Simulation summary

* Bi3In3Se8 (bismuth indium selenide) in R-3m, rhombohedral: r2SCAN+rVV10 nearest neighbours (In–Se) 2.67 Å, nearest neighbours (Bi–Se) 2.94 Å
* Ca3SeO6 in R-3: r2SCAN meta-GGA energy above hull 28 meV/atom, cohesive energy 4.93 eV/atom, density 3.74 g/cm³